Calculated properties

carbon in No. 227, Pd_i center, Δμ_i = 0 for all elements, relative to the elemental phases by HSE06 (remark: a lower state may be missing; not converged with the cell's size; a hybrid suits this metal reservoir poorly; not checked against measurements) → formation energy with Fermi level in mid gap 21.38 eV, most stable charge with Fermi level in mid gap 0.00 e, formation energy with Fermi level at valence band top (charge +1) 20.20 eV, formation energy with Fermi level at valence band top (charge 0) 21.38 eV, formation energy with Fermi level at valence band top (charge -1) 24.58 eV, formation energy with Fermi level at valence band top (charge -2) 29.40 eV
FeSi-type ruthenium monosilicide, Ta_i center, Δμ_i = 0 for all elements, relative to the elemental phases by rev-vdW-DF2 with HSE06 band edges (remark: an unsure finite-size correction; a lower state may be missing; the guest may have taken a host atom's site; not checked against measurements) → formation energy with Fermi level in mid gap 5.70 eV, most stable charge with Fermi level in mid gap 1 e
GeSi3 in P-4m2, Hf on Ge's site, an ordered alloy, with the pure elements as reservoirs by rev-vdW-DF2 with HSE06 band edges (remark: not checked against measurements) → formation energy with Fermi level in mid gap 2.50 eV, most stable charge with Fermi level in mid gap 0.00 e
beta-Ga2O3 in C2/m, C on O's site, on the 4i site with 3 Ga neighbours at a mean 1.87 Å, in the growth that favours it most, with chemical potentials relative to the elements of 0 eV for C and -3.37 eV for O by r2SCAN with HSE06 band edges (remark: not checked against measurements) → formation energy with Fermi level in mid gap 3.50 eV
hafnium oxide in No. 29, Sn_Hf center, Δμ_i = 0 for all elements, relative to the elemental phases by r2SCAN with HSE06 band edges (remark: not checked against measurements) → formation energy with Fermi level in mid gap 6.26 eV, most stable charge with Fermi level in mid gap 0.00 e
corundum (alumina), C_Al center, Δμ_i = 0 for all elements, relative to the elemental phases by rev-vdW-DF2 with HSE06 band edges (remark: not checked against measurements) → formation energy with Fermi level in mid gap 8.76 eV, most stable charge with Fermi level in mid gap 1 e
cuprite Cu2O, Er on Cu's site, with the pure elements as reservoirs by HSE06 (remark: the guest's 4f shell is frozen; not checked against measurements) → formation energy with Fermi level in mid gap -2.34 eV, most stable charge with Fermi level in mid gap 2 e, formation energy with Fermi level at valence band top (charge +2) -4.38 eV, formation energy with Fermi level at valence band top (charge +1) -3.18 eV, formation energy with Fermi level at valence band top (charge 0) -1.63 eV
tetragonal magnesium fluoride, Ta_Mg center, Δμ_i = 0 for all elements, relative to the elemental phases by rev-vdW-DF2 with HSE06 band edges (remark: an unsure finite-size correction; not checked against measurements) → formation energy with Fermi level in mid gap 4.29 eV, most stable charge with Fermi level in mid gap 2 e
cubic scandium oxide in No. 206, B_Sc center, substitutional on Wyckoff site 24d with 6 oxygen atoms around it at a mean 2.12 Å, each species in equilibrium with its pure element by HSE06 (remark: a hybrid suits this metal reservoir poorly; not checked against measurements) → formation energy with Fermi level in mid gap 5.14 eV, most stable charge with Fermi level in mid gap 0.00 e, formation energy with Fermi level at valence band top (charge +4) 1.26 eV, formation energy with Fermi level at valence band top (charge +2) 2.80 eV, formation energy with Fermi level at valence band top (charge 0) 5.14 eV, formation energy with Fermi level at valence band top (charge -2) 15.38 eV
Si2ON2 in Cmc21, interstitial Li, with the pure elements as reservoirs by rev-vdW-DF2 with HSE06 band edges (remark: a lower state may be missing; not checked against measurements) → formation energy with Fermi level in mid gap -0.85 eV, most stable charge with Fermi level in mid gap 1 e
zinc-blende gallium phosphide in No. 216, Ti_Ga center, Δμ_i = 0 for all elements, relative to the elemental phases by r2SCAN with HSE06 band edges (remark: not checked against measurements) → formation energy with Fermi level in mid gap 0.42 eV, most stable charge with Fermi level in mid gap 0.00 e
In4AsP3 in P-43m, Sb on P's site, an ordered alloy, with the pure elements as reservoirs by rev-vdW-DF2 with HSE06 band edges (remark: not checked against measurements) → formation energy with Fermi level in mid gap 0.68 eV, most stable charge with Fermi level in mid gap 0.00 e
2H-tungsten disulfide, H_S center, Δμ_i = 0 for all elements, relative to the elemental phases by rev-vdW-DF2 with HSE06 band edges (remark: not checked against measurements) → formation energy with Fermi level in mid gap 3.05 eV, most stable charge with Fermi level in mid gap 0.00 e
magnesium oxide in No. 225, Zn_Mg center, Δμ_i = 0 for all elements, relative to the elemental phases by rev-vdW-DF2 with HSE06 band edges (remark: not checked against measurements) → formation energy with Fermi level in mid gap 2.90 eV, most stable charge with Fermi level in mid gap 0.00 e
alpha-quartz silica in No. 154, S_O center, Δμ_i = 0 for all elements, relative to the elemental phases by rev-vdW-DF2 with HSE06 band edges (remark: not checked against measurements) → formation energy with Fermi level in mid gap 4.03 eV, most stable charge with Fermi level in mid gap 0.00 e
HfZrO4 in Cmmm, Zn on Hf's site, with the pure elements as reservoirs by HSE06 (remark: a hybrid suits this metal reservoir poorly; not checked against measurements) → formation energy with Fermi level in mid gap 7.27 eV, most stable charge with Fermi level in mid gap -2 e, formation energy with Fermi level at valence band top (charge -2) 12.58 eV
zinc-blende AlP in F-43m, F on P's site, with the pure elements as reservoirs by r2SCAN with HSE06 band edges (remark: not checked against measurements) → formation energy with Fermi level in mid gap -1.01 eV, most stable charge with Fermi level in mid gap 2 e
wurtzite cadmium sulfide, Cu_i center, Δμ_i = 0 for all elements, relative to the elemental phases by HSE06 (remark: a lower state may be missing; not checked against measurements) → formation energy with Fermi level in mid gap 0.46 eV, most stable charge with Fermi level in mid gap 1 e, formation energy with Fermi level at valence band top (charge +1) -0.65 eV
cubic aluminum arsenide, Se_As center, Δμ_i = 0 for all elements, relative to the elemental phases by r2SCAN with HSE06 band edges (remark: not checked against measurements) → formation energy with Fermi level in mid gap -0.37 eV, most stable charge with Fermi level in mid gap 1 e
zinc-blende boron phosphide, Ru_i center, Δμ_i = 0 for all elements, relative to the elemental phases by HSE06 (remark: a lower state may be missing; a hybrid suits this metal reservoir poorly; not checked against measurements) → formation energy with Fermi level in mid gap 5.21 eV, most stable charge with Fermi level in mid gap 0.00 e, formation energy with Fermi level at valence band top (charge +1) 4.55 eV, formation energy with Fermi level at valence band top (charge 0) 5.21 eV, formation energy with Fermi level at valence band top (charge -1) 6.90 eV
B-tantalum pentoxide in No. 15, Nb_Ta center, Δμ_i = 0 for all elements, relative to the elemental phases by rev-vdW-DF2 with HSE06 band edges (remark: not checked against measurements) → formation energy with Fermi level in mid gap 0.65 eV, most stable charge with Fermi level in mid gap 0.00 e
wurtzite CdSe in P63mc, Gd on Cd's site, with the pure elements as reservoirs by r2SCAN+rVV10 with HSE06 band edges (remark: the guest's 4f shell is frozen; not checked against measurements) → formation energy with Fermi level in mid gap -2.96 eV, most stable charge with Fermi level in mid gap 1 e
α-gallium nitride, O_i center, Δμ_i = 0 for all elements, relative to the elemental phases by HSE06 (remark: a lower state may be missing; not checked against measurements) → formation energy with Fermi level in mid gap 1.92 eV, most stable charge with Fermi level in mid gap 0.00 e, formation energy with Fermi level at valence band top (charge +1) 0.76 eV, formation energy with Fermi level at valence band top (charge 0) 1.92 eV, formation energy with Fermi level at valence band top (charge -2) 7.50 eV
bixbyite indium oxide, Ni_i center, Δμ_i = 0 for all elements, relative to the elemental phases by r2SCAN with HSE06 band edges (remark: a lower state may be missing; not checked against measurements) → formation energy with Fermi level in mid gap -0.18 eV, most stable charge with Fermi level in mid gap 2 e